First-principles data

DFT (r2SCAN) run on low-density amorphous InGaZnO₄ (4.75 g/cm³) with an O vacancy, 168-atom supercell, sample 8 (remark: a learned potential made the glass; not checked against measurements) finished: mean energy over all O sites, relative to the most stable form found (charge +2, each only locally relaxed) = 1.79 eV